{"compound": "ZrSi", "space_group": "Fm-3m", "method": "LDA", "density of states within about 0.2 eV of the Fermi level [states/eV per atom]": 0.245, "mean Fermi velocity [10⁵ m/s]": 4.581}
{"compound": "W3As4", "space_group": "I4/mmm, no. 139", "method": "TM", "density of states within about 0.2 eV of the Fermi level [states/eV per atom]": 0.581}
{"compound": "NiPt4Co", "space_group": "P4/mmm, no. 123", "system": "+2.25% uniaxial deformation along [100]", "method": "HSE06", "density of states within about 0.2 eV of the Fermi level [states/eV per atom]": 0.350, "spin polarisation near the Fermi level [%]": -14.80, "largest spin moment on one atom [μB]": 2.453, "energy relative to the unstrained cell [meV/atom]": 6.672, "uniaxial stress, positive in tension [GPa]": 6.319}
{"compound": "Cu3NbMg2", "space_group": "P4/mmm, no. 123", "method": "HSE06", "density of states within about 0.2 eV of the Fermi level [states/eV per atom]": 0.348, "shear modulus (Hill average) [GPa]": 45.94, "Young's modulus (Hill average) [GPa]": 117.7, "elastic constant C11 [GPa]": 137.1, "elastic constant C12 [GPa]": 61.70, "elastic constant C13 [GPa]": 72.45}
{"compound": "InPtRhTi", "space_group": "I-4m2, no. 119", "method": "r2SCAN", "density of states within about 0.2 eV of the Fermi level [states/eV per atom]": 0.366, "mean Fermi velocity [10⁵ m/s]": 2.537, "Drude plasma energy (mean over directions) [eV]": 2.277, "Drude plasma energy (along c) [eV]": 3.096, "resistivity times mean free path, ρλ (mean over directions) [10⁻¹⁶ Ω m²]": 43.38, "resistivity times mean free path, ρλ (along c) [10⁻¹⁶ Ω m²]": 25.20}
{"compound": "GaCoRe2", "space_group": "F-43m, no. 216", "system": "constrained to the Mn2CoGa lattice", "method": "OFR2", "density of states within about 0.2 eV of the Fermi level [states/eV per atom]": 0.339, "mean Fermi velocity [10⁵ m/s]": 3.577, "spin polarisation near the Fermi level [%]": 24.89, "largest spin moment on one atom [μB]": 1.309}
{"compound": "CsCl-type rhodium aluminide", "system": "under biaxial strain of +1% in the (111) plane", "method": "LDA", "density of states within about 0.2 eV of the Fermi level [states/eV per atom]": 0.295, "mean Fermi velocity [10⁵ m/s]": 5.386, "energy relative to the unstrained cell [meV/atom]": 3.288, "mean in-plane stress, positive in tension [GPa]": 4.092}
{"compound": "AuSnBi", "space_group": "F-43m", "method": "TM", "remark": "doubtful", "density of states within about 0.2 eV of the Fermi level [states/eV per atom]": 0.368}
{"compound": "SrRu2GeAs", "space_group": "I4mm", "system": "+3% biaxial strain in the (001) plane", "method": "v2-sregTM", "density of states within about 0.2 eV of the Fermi level [states/eV per atom]": 0.473}
{"compound": "AuLaAs", "space_group": "P63/mmc, no. 194", "method": "TM", "density of states within about 0.2 eV of the Fermi level [states/eV per atom]": 0.867}
{"compound": "Ti2Ru4RhAl3", "space_group": "P4mm", "method": "r2SCAN", "density of states within about 0.2 eV of the Fermi level [states/eV per atom]": 0.443}
{"compound": "SbGa3NAs3", "space_group": "Pm", "method": "HSE06", "density of states within about 0.2 eV of the Fermi level [states/eV per atom]": 0.052, "shear modulus (Hill average) [GPa]": 30.92, "Young's modulus (Hill average) [GPa]": 78.35, "Poisson's ratio (Hill average)": 0.267, "longitudinal speed of sound in a polycrystal [km/s]": 4.157, "transverse speed of sound in a polycrystal [km/s]": 2.344}
{"compound": "Ir2Ru4NbTa", "space_group": "I4/mmm, no. 139", "method": "PBEsol", "density of states within about 0.2 eV of the Fermi level [states/eV per atom]": 0.918, "shear modulus (Hill average) [GPa]": 169.2, "Young's modulus (Hill average) [GPa]": 431.4, "elastic constant C11 [GPa]": 581.7, "elastic constant C12 [GPa]": 133.6, "elastic constant C13 [GPa]": 247.0}
{"compound": "Nb2CuS5O", "space_group": "P1, no. 1", "method": "r2SCAN-L", "density of states within about 0.2 eV of the Fermi level [states/eV per atom]": 0.286}
{"compound": "Zn3Rh2PtZr3", "space_group": "P-62m, no. 189", "method": "LDA", "density of states within about 0.2 eV of the Fermi level [states/eV per atom]": 0.676}
{"compound": "SnSi2Ge3", "space_group": "P3m1", "system": "-1.5% biaxial strain in the (0001) plane, other dimensions held", "method": "PBEsol", "density of states within about 0.2 eV of the Fermi level [states/eV per atom]": 0.119, "energy relative to the unstrained cell [meV/atom]": 5.994, "mean in-plane stress, positive in tension [GPa]": -2.622}
{"compound": "Cu2PtTi", "space_group": "P4/mmm, no. 123", "method": "PBEsol", "density of states within about 0.2 eV of the Fermi level [states/eV per atom]": 1.308, "mean Fermi velocity [10⁵ m/s]": 2.322, "shear modulus (Hill average) [GPa]": 36.45, "Young's modulus (Hill average) [GPa]": 102.6, "elastic constant C11 [GPa]": 224.3, "elastic constant C12 [GPa]": 194.8}
{"compound": "InPd2Zr", "space_group": "Fm-3m, no. 225", "method": "LDA", "density of states within about 0.2 eV of the Fermi level [states/eV per atom]": 0.664, "mean Fermi velocity [10⁵ m/s]": 3.917}
{"compound": "WRuCo2", "space_group": "I-4m2", "method": "HSE12s", "density of states within about 0.2 eV of the Fermi level [states/eV per atom]": 0.526, "spin polarisation near the Fermi level [%]": -21.81, "largest spin moment on one atom [μB]": 2.502}
{"compound": "Pt3Nb", "space_group": "P4/mmm, no. 123", "method": "PBEsol", "density of states within about 0.2 eV of the Fermi level [states/eV per atom]": 0.757, "mean Fermi velocity [10⁵ m/s]": 5.813, "shear modulus (Hill average) [GPa]": 103.1, "Young's modulus (Hill average) [GPa]": 273.7, "elastic constant C11 [GPa]": 452.9, "elastic constant C12 [GPa]": 128.2}
{"compound": "B2 VRu", "space_group": "Pm-3m", "system": "+3% biaxial strain in the (110) plane", "method": "LDA", "density of states within about 0.2 eV of the Fermi level [states/eV per atom]": 1.821, "mean Fermi velocity [10⁵ m/s]": 2.750}
{"compound": "HfV3P2", "space_group": "I4mm", "method": "PBEsol", "density of states within about 0.2 eV of the Fermi level [states/eV per atom]": 0.799}
{"compound": "Al4Pd5Zn", "space_group": "P4/mmm, no. 123", "system": "constrained to the MgPd5Al4 lattice", "method": "HSE06", "density of states within about 0.2 eV of the Fermi level [states/eV per atom]": 0.276}
{"compound": "GaAl3N2As2", "space_group": "P3m1", "method": "MS1", "density of states within about 0.2 eV of the Fermi level [states/eV per atom]": 0.072}
{"compound": "BiInScO2", "space_group": "I4mm, no. 107", "system": "under biaxial strain of -2.4% in the (001) plane", "method": "PBEsol", "density of states within about 0.2 eV of the Fermi level [states/eV per atom]": 0.206, "energy relative to the unstrained cell [meV/atom]": 13.11, "mean in-plane stress, positive in tension [GPa]": -5.101}
{"compound": "Ti2HfS3Se3", "space_group": "P3m1, no. 156", "method": "rev-vdW-DF2", "density of states within about 0.2 eV of the Fermi level [states/eV per atom]": 0.206}
{"compound": "InCuAgY", "space_group": "F-43m, no. 216", "method": "HSE06", "density of states within about 0.2 eV of the Fermi level [states/eV per atom]": 0.262, "mean Fermi velocity [10⁵ m/s]": 8.854}
{"compound": "Pt3TeSSe4", "space_group": "P3m1, no. 156", "system": "under biaxial strain of -1% in the (0001) plane", "method": "HSE06+D3(BJ)", "remark": "doubtful: it relaxed to a cell whose proportions differ from the given one's by over 8%", "density of states within about 0.2 eV of the Fermi level [states/eV per atom]": 0.202, "energy relative to the unstrained cell [meV/atom]": 2.436, "mean in-plane stress, positive in tension [GPa]": -2.130}
{"compound": "V2Ta Laves phase", "space_group": "Fd-3m, no. 227", "system": "-3% axial strain along [110] at fixed cross-section", "method": "PBEsol", "density of states within about 0.2 eV of the Fermi level [states/eV per atom]": 1.352, "energy relative to the unstrained cell [meV/atom]": 10.66, "uniaxial stress, positive in tension [GPa]": -8.580}
{"compound": "NbTiGe", "space_group": "P4/nmm, no. 129", "method": "HSEsol", "density of states within about 0.2 eV of the Fermi level [states/eV per atom]": 0.459}
{"compound": "zirconium ditelluride", "space_group": "R-3m, no. 166", "system": "under biaxial strain of -0.5% in the (0001) plane", "method": "BEEF-vdW", "density of states within about 0.2 eV of the Fermi level [states/eV per atom]": 0.308, "mean Fermi velocity [10⁵ m/s]": 4.469, "energy relative to the unstrained cell [meV/atom]": 0.412, "mean in-plane stress, positive in tension [GPa]": -0.290}
{"compound": "PtSeTe", "space_group": "P-3m1, no. 164", "system": "-2.25% uniaxial deformation along [1-100]", "method": "r2SCAN", "density of states within about 0.2 eV of the Fermi level [states/eV per atom]": 0.353}